formula & system & theory & remark & closest approach of the molecule's N to any surface Cu atom [Å] & closest approach of the molecule's H to any surface N atom [Å] & adsorbate net charge from Bader analysis [e] \\
\hline
bare Cu(111) surface & NH3 adsorbed on a full inhibitor layer of aniline (bound by aniline → C6H6N* + ½ H2; 5.4 per nm²), A = 1.48 nm² per cell & r²SCAN+rVV10 & the reference surface relaxed to a lower form & 1.98 & 2.23 & 0.11 \\